compound  symmetry  system  functional  remark  result
LiAuS2  C2/m  (100) surface, 13.4 Å film  SCAN  doubtful: it includes the strain energy of another functional's geometry  surface energy 0.24 J/m²
Ga2Ni5Sb (100) surface  #139  5.6 Å slab  HSE  -  work function 4.58 eV